DFT results

Crystal, Symmetry, Method, Remark, Formation energy [eV/atom], experimental value
InAl2N2P, P3m1, PBEsol, -, -0.48, -
MnVBi2, P-3m1, LDA, doubtful: it includes the strain energy of another functional's geometry, 0.37, -
Hf2TiCN2, I4/mmm, PBE, -, -1.46, -
WIrO4, Cmmm, PBEsol, -, -1.45, -
Ta2NbSi6, C222, PBE, -, -0.51, -
α-aluminium oxide, -, r2SCAN+rVV10, doubtful: it includes the strain energy of another functional's geometry, -3.44, "formation enthalpy -1670 kJ/mol (corundum, 293 K)"
tantalum(IV) carbide (TaC), P6_3/mmc, PBE, -, -0.48, "TaC (Fm-3m): formation enthalpy -146.5 kJ/mol, or -0.7592 eV/atom (298 K)"
Sr3AsBr3, Pm-3m, LDA, -, -2.06, -